DFT results

Compound  Space group  Case  Functional  Remark  Result
ScZrZn2(010) slab  Cmcm  14.0 Å film  DFT (LDA)  -  density of states within about 0.2 eV of the Fermi level 0.961 states/eV per atom
HfNiSi2  P4/nmm  -  DFT-HSE06  -  density of states within about 0.2 eV of the Fermi level 0.390 states/eV per atom
CrWN2(11-20) slab  R3m  8.5 Å film  BEEF-vdW  not the ground state  density of states within about 0.2 eV of the Fermi level 0.482 states/eV per atom; spin polarisation near the Fermi level 15.96 %; largest spin moment on one atom 3.452 μB
Mg2Sc2Cu(110) slab  I4/mmm  9.2 Å film  DFT-PBEsol  -  density of states within about 0.2 eV of the Fermi level 0.842 states/eV per atom
ordered W0.5Mo0.5Ge(11-20) slab  P-6m2  6.3 Å film  DFT-PBEsol  -  density of states within about 0.2 eV of the Fermi level 0.691 states/eV per atom
TiNb2Ru3  P4/mmm  -  DFT-HSE06  -  density of states within about 0.2 eV of the Fermi level 0.804 states/eV per atom
Rh3Cu7(110) slab  C2/m  14.1 Å film  DFT-PBEsol  -  density of states within about 0.2 eV of the Fermi level 1.029 states/eV per atom
In2Au2Sn(0001) slab  P-3m1  12.8 Å film  DFT-r2SCAN  doubtful  density of states within about 0.2 eV of the Fermi level 0.392 states/eV per atom
IrRhZnGa(110) slab  F-43m  6.3 Å film  v2-sregTM  -  density of states within about 0.2 eV of the Fermi level 0.534 states/eV per atom
U2O2Te(101) slab  I4/mmm  11.1 Å film  DFT-PBEsol  doubtful  density of states within about 0.2 eV of the Fermi level 1.935 states/eV per atom; spin polarisation near the Fermi level 95.92 %
Ti5CuAl4(101) slab  P4/mmm  8.3 Å film  DFT (LDA)  -  density of states within about 0.2 eV of the Fermi level 1.114 states/eV per atom
MgIrZn  -  (110) film, about 9 Å thick, with Cd for the outermost Mg  DFT-r2SCAN  -  density of states within about 0.2 eV of the Fermi level 0.456 states/eV per atom
HfCoNiIn(110) slab  F-43m  6.6 Å film  DFT-HSE06  -  density of states within about 0.2 eV of the Fermi level 0.265 states/eV per atom; spin polarisation near the Fermi level 10.93 %; largest spin moment on one atom 1.708 μB
Ba3Ag2Zn4  C2/m  -  DFT-PBEsol  -  density of states within about 0.2 eV of the Fermi level 0.615 states/eV per atom
ScIBr  P21/m  two-dimensional (2D) nanosheet, 3 layers  rVV10  doubtful: the cells may differ in a second way, such as a distortion that only some of them made, so their differences needn't come from the stated change  density of states within about 0.2 eV of the Fermi level 0.753 states/eV per atom
ZrNbSe4  P2/m  -  v2-sregTM  -  density of states within about 0.2 eV of the Fermi level 0.451 states/eV per atom